- a 5-atom Ir cluster on Cu(100), lowest form found, unreacted with the surface: RPBE (remark: the same calculation in r2SCAN+rVV10 missed its lab check; a larger cell may hold a lower, longer shape) energy gain per atom on clustering of isolated adatoms (positive if clustering is favorable) 0.89 eV, dissociation energy for loss of one atom as an isolated adatom 1.03 eV, formation energy per metal atom (reference: bulk metal) 1.34 eV, per-atom atomisation energy of the adsorbed cluster into gas-phase atoms, leaving the clean slab 5.19 eV
- 3-atom In nucleus on a Ta(110) substrate, lowest-energy structure found, unreacted with the surface: PBEsol (remark: the same calculation in r2SCAN+rVV10 missed its lab check) energy gain per atom on clustering of isolated adatoms (positive if clustering is favorable) 0.22 eV, dissociation energy for loss of one atom as an isolated adatom 0.42 eV, per-atom atomisation energy of the adsorbed cluster into gas-phase atoms, leaving the clean slab 3.31 eV
- 4-atom Ir nucleus on a Co(0001) substrate, lowest-energy structure found, unreacted with the surface: RPBE (remark: the same calculation in r2SCAN+rVV10 missed its lab check; a larger cell may hold a lower, longer shape; rests on an intact structure that is metastable against reacting with the surface) energy gain per atom on clustering of isolated adatoms (positive if clustering is favorable) 0.47 eV, dissociation energy for loss of one atom as an isolated adatom 0.85 eV, formation energy per metal atom (reference: bulk metal) 1.08 eV, per-atom atomisation energy of the adsorbed cluster into gas-phase atoms, leaving the clean slab 5.45 eV, E_2 + E_2 − EN (adsorbed clusters, N the total number of atoms) 1.24 eV
- Bi_2 cluster on monolayer WSe2, lowest-energy structure found, unreacted with the surface: PBEsol (remark: the same calculation in r2SCAN+rVV10 missed its lab check) energy gain per atom on clustering of isolated adatoms (positive if clustering is favorable) 1.38 eV, dissociation energy for loss of one atom as an isolated adatom 2.76 eV, per-atom atomisation energy of the adsorbed cluster into gas-phase atoms, leaving the clean slab 1.64 eV
- a 5-atom Ir cluster on bare GaN(10-10), lowest form found, unreacted with the surface: r2SCAN+rVV10 (remark: this method missed its lab check; a larger cell may hold a lower, longer shape) energy gain per atom on clustering of isolated adatoms (positive if clustering is favorable) 1.60 eV, dissociation energy for loss of one atom as an isolated adatom 2.10 eV, formation energy per metal atom (reference: bulk metal) 2.19 eV, per-atom atomisation energy of the adsorbed cluster into gas-phase atoms, leaving the clean slab 5.38 eV, E_3 + E_2 − EN (adsorbed clusters, N the total number of atoms) 1.86 eV
- Pd_3 on Si(111):CH3, one CH3 per outermost Si atom, lowest-energy structure found, unreacted with the surface: PBEsol (remark: the same calculation in r2SCAN+rVV10 missed its lab check; may include a change of the surface itself; an atom lies within the surface; includes the cost of raising sunken adatoms to the surface; rests on an intact structure that is metastable against reacting with the surface) energy gain per atom on clustering of isolated adatoms (positive if clustering is favorable) -1.76 eV
- Mo_4 on the (101) surface of α-cristobalite SiO2 bearing 4.9 F atoms per nm², lowest-energy structure found, unreacted with the surface: r2SCAN+rVV10 (remark: this method missed its lab check; rests on an intact structure that is metastable against reacting with the surface) energy gain per atom on clustering of isolated adatoms (positive if clustering is favorable) 2.20 eV, dissociation energy for loss of one atom as an isolated adatom 3.82 eV, formation energy per metal atom (reference: bulk metal) 3.58 eV, per-atom atomisation energy of the adsorbed cluster into gas-phase atoms, leaving the clean slab 2.41 eV, E_2 + E_2 − EN (adsorbed clusters, N the total number of atoms) 3.71 eV
- a 2-atom In cluster on a free monolayer of MoS2, with one top S in 16 missing, lowest form found, unreacted with the surface: rev-vdW-DF2 (remark: the same calculation in r2SCAN+rVV10 missed its lab check; each separated part has a vacancy of its own; the flat form isn't level) energy gain per atom on clustering of isolated adatoms (positive if clustering is favorable) -0.20 eV, dissociation energy for loss of one atom as an isolated adatom -0.41 eV
- 2-atom Cu cluster on Ru(0001), with a full layer of H in fcc hollows, lowest-energy structure found, unreacted with the surface: r2SCAN+rVV10 (remark: this method missed its lab check; rests on an intact structure that is metastable against reacting with the surface) energy gain per atom on clustering of isolated adatoms (positive if clustering is favorable) 0.18 eV, dissociation energy for loss of one atom as an isolated adatom 0.36 eV, formation energy per metal atom (reference: bulk metal) 1.14 eV, per-atom atomisation energy of the adsorbed cluster into gas-phase atoms, leaving the clean slab 2.99 eV
- 2-atom platinum cluster adsorbed on the hydrogen-passivated 4H-SiC(0001) surface (one H per outermost Si), lowest-energy configuration found, surface reaction allowed: r2SCAN+rVV10 (remark: this method missed its lab check; it reacts with the surface, and a lower structure may well be missing) energy gain per atom on clustering of isolated adatoms (positive if clustering is favorable) 0.44 eV, formation energy per metal atom (reference: bulk metal) 1.40 eV, per-atom atomisation energy of the adsorbed cluster into gas-phase atoms, leaving the clean slab 4.71 eV
- cluster of 2 Ti atoms on a 1L h-BN sheet, lowest-energy structure found, unreacted with the surface: PBEsol (remark: the same calculation in r2SCAN+rVV10 missed its lab check) energy gain per atom on clustering of isolated adatoms (positive if clustering is favorable) 1.22 eV, dissociation energy for loss of one atom as an isolated adatom 2.43 eV, formation energy per metal atom (reference: bulk metal) 3.48 eV, per-atom atomisation energy of the adsorbed cluster into gas-phase atoms, leaving the clean slab 2.34 eV
- 3-atom Sn nanocluster on the hydroxylated α-Al2O3(0001) surface carrying 15.3 bridging OH per nm², lowest-energy structure found, unreacted with the surface: r2SCAN+rVV10 (remark: this method missed its lab check; may include a change of the surface itself; the flat form isn't level) energy gain per atom on clustering of isolated adatoms (positive if clustering is favorable) 0.85 eV, dissociation energy for loss of one atom as an isolated adatom 1.14 eV, per-atom atomisation energy of the adsorbed cluster into gas-phase atoms, leaving the clean slab 2.22 eV